First-principles data

YIrGa in Pnma, (0 0 1)-oriented surface, 7.7 Å thick by hybrid DFT (HSE06) (remark: doubtful: it includes the strain energy of another functional's geometry) -> surface energy σ 1.57 J/m^2
La3B2N4, (100) film, about 7 Å thick by MVS -> vacuum work function 2.82 eV
Zr2GaSb3 in P-4m2 by optB88-vdW -> N(E) within ~0.4 eV of EF 0.388 states/eV per atom
Ta3V4Sn in P4/mmm, neutral Sn on the vanadium site (Sn_{V}), 32-atom supercell, referenced to the pure elements by DFT (PBEsol) -> formation enthalpy 1.03 eV
Pt5Ni4 in C2/m, (0 0 1)-oriented surface, 7.6 Å thick by PET-OMat-S (machine-learned potential) -> surface energy σ 1.95 J/m^2
Mg3WN3 in Cmcm, (0 0 1)-oriented surface, 8.9 Å thick by r2SCAN+D3(BJ)-ATM+SOC -> vacuum work function 3.26 eV
MoO2Cl2, H substituting for O (site 2 of 2) in a sheet, 1 in 8 by HSEsol -> calculated widest DOS gap near the Fermi level EF 1.576 eV, calculated HOMO-LUMO gap 1.576 eV, net magnetic moment of the simulation cell (spin only) 1 Bohr magnetons
Ge2SnN4 in R3m by DFT (PBEsol) (remark: doubtful) -> static k value 17.8